orthorhombic Ti3B4(001) on a bcc W(110) substrate by r2SCAN+rVV10 -> work of separation 3.90 J/m2, shortest interatomic distance across the interface 2.62 Å, contact potential V_c -0.932 eV
α-GaGeTe(0001) on a cubic GaAs(111)B substrate by r2SCAN+rVV10 -> work of separation 0.360 J/m2, shortest interatomic distance across the interface 2.71 Å, interface dipole Δ -0.851 eV
Ama2 Sr2GeSe4(010) on Pca21 ZrO2(110) by r2SCAN+rVV10 -> work of separation 1.11 J/m2, shortest interatomic distance across the interface 2.37 Å, interface dipole Δ 0.0421 eV
chalcopyrite MgGeAs2(001) with a tetragonal Ni3P(110) overlayer by r2SCAN+rVV10 with HSE06 band edges (remark: this method failed a lab check: a barrier's change between two metals on one substrate) -> E_c − E_F at the interface 0.928 eV, E_F − E_v at the interface 0.585 eV
cubic Lu2O3(110) on a trigonal La2O3(0001) substrate by r2SCAN+rVV10 -> work of separation 1.41 J/m2, shortest interatomic distance across the interface 2.09 Å, interface dipole Δ -0.310 eV
rhombohedral Bi(0001) on a tetragonal YSi2(001) substrate by r2SCAN+rVV10 -> work of separation 0.669 J/m2, shortest interatomic distance across the interface 2.92 Å, contact potential V_c -0.327 eV
fcc Co(110) on a cubic SrZrO3(100) substrate, lattice match 3 by r2SCAN+rVV10 -> shortest interatomic distance across the interface 1.94 Å, interface dipole Δ 1.60 eV
cubic YH2(111) on a cubic ZrO2(111) substrate by r2SCAN+rVV10 -> shortest interatomic distance across the interface 2.20 Å, interface dipole Δ -0.560 eV
cubic La2Hf2O7(110)/cubic SrTiO3(110) interface by r2SCAN+rVV10 with HSE06 band edges -> valence band offset (La2Hf2O7 relative to SrTiO3) -0.160 eV, conduction band offset (La2Hf2O7 relative to SrTiO3) 2.41 eV
monolayer InOCl stacked on monolayer SnSe2 by r2SCAN+rVV10 with HSE06 band edges -> conduction band offset (InOCl relative to SnSe2) 0.590 eV
tetragonal PtS(101) with a cubic HfRu(100) overlayer by r2SCAN+rVV10 with HSE06 band edges (remark: this method failed a lab check: a barrier's change between two metals on one substrate) -> E_c − E_F at the interface 0.787 eV, E_F − E_v at the interface 0.780 eV
rhombohedral SrCN2(01-12)/hexagonal ZnO(11-20) interface by r2SCAN+rVV10 with HSE06 band edges -> valence band offset (SrCN2 relative to ZnO) 1.01 eV, conduction band offset (SrCN2 relative to ZnO) 2.90 eV